First-principles data

1. calcium tellurate (I41/a): PBEsol (remark: doubtful) directionally averaged hole effective mass (harmonic mean) 1.914 mₑ
2. Pb3ZnSSe3 (Amm2), at 2 GPa: HSE06 calculated energy gap 0.69 eV